Formula & Space group & System & Theory & Remark & Result \\
\hline
reaction Cu(CH3N(CH3)CH2C(CH3)O)(dmap)* → Cu(dmap)* + CH3N(CH3)CH2C(CH3)O* on Al/Cu-terminated θ-CuAl2(101) & - & dmap: 1-dimethylamino-2-propoxide & RPBE//rev-vdW-DF2 & this method puts whole depositions too far uphill; a bond is so stretched that an adsorbate may be little more than its pieces & energy change of the surface reaction, each species adsorbed on its own -1.41 eV \\
wurtzite gallium mononitride & P63mc & Ca-for-Ga substitution, charge +1, spin 1, about Cs symmetry, nucleus: Ga with 4 N at 1.92 to 1.96 Å, 1.96 Å from the atom with the most spin, mean of 4 alike & r²SCAN on HSE06 geometries & the isotropic part lacks core polarization; in a test radical the isotropic part was over 25% off the all-electron value & ⁶⁹Ga isotropic hyperfine coupling -45.0 MHz; ⁶⁹Ga anisotropic hyperfine parameter b (A∥ = a + 2b) 1.24 MHz \\
α-cristobalite SiO2(101) with 4.9 single silanols per nm² & - & band of the bend of OH bonded to Hf and Si (one mode per cell) at the reacting site after the step O-HfCl3* + MeOH → O-HfCl2(OMe)* + HCl (earlier: HfCl4 binds at O-H and loses Cl as HCl), 1.6 nm² cell & DFT (PBEsol) & not checked against measurements; the product may have lower forms; rough, from few k-points & in-plane IR intensity per cell (x + y) 120 km/mol \\
clean monoclinic HfO2(001) slab & - & surface Hf atom (bonded to 6 O; 0.7 Å below the adsorbate-free surface's top heavy atom) beside intact adsorbed Mo(CO)6, adsorption density 0.95 nm⁻² & r²SCAN on r²SCAN+rVV10 geometries & the surface is metastable, as it has a lower form; a bond of the surface opens & net Bader charge of the hafnium atom in the ground state 2.62 e; net Bader charge of the core-ionized hafnium atom, core-hole charge included 2.75 e \\
(111) face of bare rhodium & - & ordered monolayer of the thiol C12H23F3S (R-SH → RS* + ½ H2, R = 12,12,12-trifluorododecyl) & optB88-vdW on rev-vdW-DF2 geometries & this kind of calculation missed its lab check & molecular areal density of lowest energy per molecule (candidates 3.22, 4.02 and 4.6) 4.02 molecules/nm² \\
bixbyite In2O3 & Ia-3 & Fe on In's site, S6-symmetric In site, charge +1, 4 unpaired electrons, no free-carrier scattering & HSE06 (partly with r²SCAN force constants) + T-matrix and Boltzmann transport & the same calculation in r2SCAN missed its lab check on dopants that give free carriers; the defect's scattering is probably a little low; leaves out scattering by the defect's spin or reorientation; the change in the bonds probably reaches beyond the atoms calculated & defect density threshold for 10% suppression of κ_ph at T = 300 K 1.2e+20 cm^-3 \\
amorphous In-Zn-O with In:Zn = 1:1 & - & In atom (bonded to 5 O; to 6 O without the defect; 2.27 Å from the defect) at an O vacancy holding one H (charge +1; as H on metal; the missing O was bonded to 3 In and 1 Zn; nearest metals Zn at 1.8 Å, In at 2.2 Å, In at 2.3 Å, In at 2.8 Å and In at 2.9 Å) & r2SCAN meta-GGA & not checked against measurements; a learned potential made the glass; without the cell's charged background, about 0.2 eV higher per unit of positive charge; with the core hole its sign may differ & In 1s binding energy shift in the initial-state approximation, relative to the In mean in the pristine film 0.38 eV; initial-state contribution to the In 1s binding energy shift, referenced to the same atom with no defect present 0.40 eV \\
dinickel silicide (Ni2Si) & Pnma & Pd in solid solution, chemical potentials bounded by the elemental phases or spontaneous vacancy formation, competing compounds not considered & optB86b-vdW on r²SCAN geometries & not checked against measurements; this route is in doubt & activation energy for interstitial diffusion at equilibrium under Ni-rich conditions, referenced to the most stable site 4.07 eV; activation energy for interstitial diffusion at equilibrium under Si-rich conditions, referenced to the most stable site 4.85 eV \\
step in which adsorbed HfBr4 and adsorbed H react to give adsorbed HfBr3 and adsorbed HBr on Hf/N-terminated HfN(100) & - & - & harmonic transition-state theory on optB88-vdW//rev-vdW-DF2 & the same calculation in rev-vdW-DF2 missed its lab check on barriers; freeing the products takes more than this barrier; a reactant or product has no intact minimum & log10 k_fwd (s⁻¹ per site, unit coverages) at 200 °C -21.3; log10 k_fwd (s⁻¹ per site, unit coverages) at 300 °C -15.2; log10 k_fwd (s⁻¹ per site, unit coverages) at 400 °C -10.8 \\
amorphous Ga2O3 & - & O atom (bonded to 3 Ga; 1.94 Å from the defect) at interstitial H (charge +1; as a hydroxyl; nearest metals Ga at 2.3 Å, Ga at 2.4 Å, Ga at 2.7 Å, Ga at 2.7 Å and Ga at 3.0 Å) & r2SCAN meta-GGA & not checked against measurements; a learned potential made the glass; without the cell's charged background, about 0.2 eV higher per unit of positive charge; with the core hole its sign may differ & O 1s binding energy shift in the initial-state approximation, relative to the O mean in the pristine film 0.15 eV; initial-state contribution to the O 1s binding energy shift, referenced to the same atom with no defect present 0.23 eV \\
wurtzite AlN & P63mc & Ca on Al's site next to Zn on Al's site, charge -1, spin 1/2, about Cs symmetry, nucleus: Al with 4 N at 1.87 to 1.90 Å, 4.5 Å from the atom with the most spin, mean of 2 alike & DD-PBE0 on HSE06 geometries & - & ²⁷Al quadrupolar coupling constant 2.46 MHz; Voronoi atomic spin population ρ 0.004 electrons \\
O vacancy in the interfacial region of orthorhombic HfO2(100) on amorphous SiO2 & - & 1.8 Å into the orthorhombic HfO2 from interface 1, total charge 0, reaction: the O vacancy + H2 → 2 H on its cations & r2SCAN meta-GGA & one path at one site in one model; an end point may not be fully relaxed; more than one step, with one saddle converged; the path dips below its end; only H's modes are counted; not checked against measurements & ZPE correction to the forward barrier (H) 0.006 eV; change in forward barrier height due to zero-point energy, deuterated 0.004 eV; ΔZPE‡_rev (H) -0.040 eV; ΔZPE of the reverse barrier with deuterium -0.028 eV; zero-point energy correction to the reaction energy, with hydrogen 0.046 eV; difference in zero-point energy between products and reactants, with deuterium 0.032 eV \\
the aqueous cleavage of the Si-N bond of Si(NH2)(OH)2-N(SiH3)2 (a cluster model of silicon nitride) by HF2⁻ with NH4⁺ & - & 3 further explicit waters, etchant at 1 mol/L, its parts already together, associative path & PBE0-D3(BJ)/SMD//B3LYP-D4 & this method missed its lab check; probably overstates the barrier, as another protonated group would leave first; ωB97M-V's Si-N barriers are far below those from measured etch rates & overall free-energy barrier ΔG‡ (25 °C, largest climb from the reactants or any earlier minimum) 41.1 kJ mol⁻¹; log10 k (Eyring, per bond, k in s⁻¹, 25 °C, 1 M preassociated etchant) 5.6 \\
atomic Si adsorbed on Si-terminated NbSi2(10-12) precovered with 13.7 Si per nm² & - & supercell area of 1.53 nm² & optB88-vdW//rev-vdW-DF2 & the same calculation in rev-vdW-DF2 missed its lab check on clean surfaces; the surface itself rearranges; the layer has a lower arrangement that the search missed & formation energy referenced to gas-phase SiH4 and H2 -0.13 eV; adsorption energy relative to that on the clean surface (positive = destabilized) 0.12 eV \\
Zn on Sn's site beside a vacancy of S in free-standing monolayer 1T-SnS2 & - & - & HSE06 hybrid DFT & such sites, shapes and spins missed their lab check & net spin magnetic moment (q = -2) 0.0 Bohr magnetons; nearest-neighbor distance of the Zn atom (to S) in the -2 charge state 2.35 angstrom; q_Bader(Zn), charge state -2 1.00 e \\
cubic indium monophosphide & F-43m & As-for-In substitution, net spin moment: 1 μB for charge +1, 0 μB for charge 0 & r2SCAN meta-GGA & such values missed their lab check & reorganisation energy λ for q = +1, starting at the q = 0 equilibrium geometry 0.17 eV; HR factor, q = +1, starting at the q = 0 geometry 7.3; effective phonon energy ħΩ in charge state +1, along the +1/0 configuration coordinate 21 meV; reorganisation energy λ for q = 0, starting at the q = +1 equilibrium geometry 0.17 eV; HR factor, q = 0, starting at the q = +1 geometry 7.5; effective phonon energy ħΩ in charge state 0, along the +1/0 configuration coordinate 21 meV \\